DFT results

Crystal, Case, Theory, Remark, Result
Si-centred dangling bond with C₃ back-bonds near the nitrogen-incorporated SiO₂/4H-SiC polar-face interfaces, "0.7 Å into the 4H-SiC from interface 1, the Si face, (0001), of 4H-SiC against nitrided SiO2, total charge 0, reaction: Si-H + H′2 → Si-H′ + HH′", RPBE, one path at one site in one model; the same calculation in HSE06 missed its lab check, "E_TS − E_IS 2.31 eV; activation energy for the reverse reaction, E_a,r 2.31 eV; E_FS − E_IS 0.00 eV"
silicon dangling bond with three oxygen back bonds near the interface between SiO₂ and Si(001) (model 2), "2.6 Å into the amorphous SiO2 from interface 1, total charge 0, reaction: Si-H + H2O → Si-OH + H2", HISS, one path at one site in one model; not checked against measurements, E_TS − E_IS 1.94 eV
regular network Si-O bond near the interface of a-InGaZnO₄ with an a-SiO₂ overlayer, "0.4 Å into the amorphous InGaZnO4 from interface 1, total charge 0, reaction: among the atoms of Si-O + a free H atom, a step that breaks In-O, In-O and Zn-O and forms In-O, Zn-O, Zn-O and O-H", LC-ωPBE, one path at one site in one model; a more direct path may be much lower; not checked against measurements, E_TS − E_IS 0.31 eV
SiO₂ on Si₀.₇₅Ge₀.₂₅(110) with the in-plane lattice parameter of the Si₀.₇₅Ge₀.₂₅ fixed to that of Si, "Si dangling bond (backed by three Si, a centre of the Pb family) near the interface, 0.9 Å into the Si0.75Ge0.25 from interface 1, total charge 0, reaction: Si• + HCl → Si-Cl + H", HSE06, "one path at one site in one model; the released atom ends up bonded, not free; not checked against measurements", E_TS − E_IS 0.27 eV